Simulation summary

Compound & Space group & Case & Theory & Result & measured \\
\hline
LaTaSi3 & P63/mmc & - & r²SCAN & a-axis length 6.210 Å; c-axis lattice parameter 5.804 Å; density ρ 6.923 g/cm³; average nearest-neighbor distance ⟨d_NN⟩ 2.600 Å & - \\
Ag2InAlS2Se2 & P1 & - & HSE06 & a-axis length 5.958 Å; b lattice parameter 5.961 Å; c-axis lattice parameter 6.929 Å; density ρ 4.869 g/cm³; average nearest-neighbor distance ⟨d_NN⟩ 2.401 Å & - \\
Cd2ZnSe2Te & Imm2 & - & HSE06 & a-axis length 4.317 Å; b lattice parameter 4.352 Å; c-axis lattice parameter 18.49 Å; density ρ 5.504 g/cm³; average nearest-neighbor distance ⟨d_NN⟩ 2.615 Å; average nearest-neighbor distance around Se (CN = 4) 2.629 Å & - \\
InAl3N2As2 & P3m1 & - & r²SCAN & a-axis length 3.663 Å; c-axis lattice parameter 12.07 Å; density ρ 4.423 g/cm³; average nearest-neighbor distance ⟨d_NN⟩ 2.163 Å; shortest As–X distance (X in the first shell) 2.343 Å; maximum first-shell bond length around arsenic 2.439 Å & - \\
AuIrS2 & R-3m & - & HSE06 & a-axis length 3.591 Å; c-axis lattice parameter 20.67 Å; density ρ 9.784 g/cm³; average nearest-neighbor distance ⟨d_NN⟩ 2.319 Å & - \\
B5N2P2As & I-4m2 & - & HSE06 & a-axis length 2.989 Å; c-axis lattice parameter 21.26 Å; density ρ 3.827 g/cm³; average nearest-neighbor distance ⟨d_NN⟩ 1.793 Å; shortest As–X distance (X in the first shell) 1.975 Å; maximum first-shell bond length around arsenic 1.975 Å & - \\
In2AlSb3 & P3m1 & - & r²SCAN & a-axis length 4.544 Å; c-axis lattice parameter 11.14 Å; density ρ 5.184 g/cm³; average nearest-neighbor distance ⟨d_NN⟩ 2.751 Å & - \\
Ba3SrHf4O12 & Amm2 & biaxially strained by +3.6% in the (001) plane & PBEsol & a-axis length 8.547 Å; b lattice parameter 8.550 Å; c-axis lattice parameter 8.148 Å; density ρ 7.839 g/cm³; average nearest-neighbor distance ⟨d_NN⟩ 2.243 Å; shortest O–X distance (X in the first shell) 2.044 Å & - \\
NaH3N3C3O3Cl & R3m & - & r²SCAN & a-axis length 8.060 Å; c-axis lattice parameter 10.05 Å; density ρ 1.651 g/cm³; average nearest-neighbor distance ⟨d_NN⟩ 1.283 Å; shortest N–X distance (X in the first shell) 1.028 Å; maximum first-shell bond length around nitrogen 1.028 Å & - \\
ScZrRu2 & I4/mmm & - & r²SCAN & a-axis length 4.561 Å; c-axis lattice parameter 6.442 Å; density ρ 8.385 g/cm³; average nearest-neighbor distance ⟨d_NN⟩ 2.792 Å; average nearest-neighbor distance around Zr (CN = 8) 2.792 Å & - \\
Ba2ScO3F & P4/nmm & -2.4% uniaxial strain along [001] & HSE06 & a-axis length 4.160 Å; c-axis lattice parameter 13.37 Å; density ρ 5.548 g/cm³; average nearest-neighbor distance ⟨d_NN⟩ 2.262 Å; shortest O–X distance (X in the first shell) 1.977 Å; maximum first-shell bond length around oxygen 2.098 Å & - \\
Zr3S2Se4 & R3 & uniaxial strain ∥ [0001]: +1% & r²SCAN+D3(BJ) & a-axis length 6.485 Å; c-axis lattice parameter 18.43 Å; density ρ 4.849 g/cm³; average nearest-neighbor distance ⟨d_NN⟩ 2.617 Å; shortest Se–X distance (X in the first shell) 2.688 Å; maximum first-shell bond length around selenium 2.696 Å & - \\
GaAlInB2N5 & Cm & biaxially strained by -0.8% in the (001) plane & r²SCAN & a-axis length 15.36 Å; b lattice parameter 2.924 Å; c-axis lattice parameter 4.323 Å; density ρ 5.393 g/cm³; average nearest-neighbor distance ⟨d_NN⟩ 1.707 Å; shortest Al–X distance (X in the first shell) 1.860 Å & - \\
Pt3S2Se2Te2 & P3m1 & - & r²SCAN+D3(BJ) & a-axis length 3.783 Å; c-axis lattice parameter 15.41 Å; density ρ 9.235 g/cm³; average nearest-neighbor distance ⟨d_NN⟩ 2.526 Å & - \\
SnSiGe2 & P-4m2 & - & r²SCAN & a-axis length 4.110 Å; c-axis lattice parameter 5.856 Å; density ρ 4.902 g/cm³; average nearest-neighbor distance ⟨d_NN⟩ 2.485 Å; shortest Si–X distance (X in the first shell) 2.444 Å; maximum first-shell bond length around silicon 2.444 Å & - \\
HfSe2 (hafnium(IV) selenide) & R-3m & - & r²SCAN+D3(BJ) & a-axis length 3.746 Å; c-axis lattice parameter 19.02 Å; density ρ 7.248 g/cm³; average nearest-neighbor distance ⟨d_NN⟩ 2.663 Å; shortest Hf–X distance (X in the first shell) 2.663 Å; maximum first-shell bond length around hafnium 2.663 Å & HfSe2 (P-3m1): density = 7.46 g/cm³ \\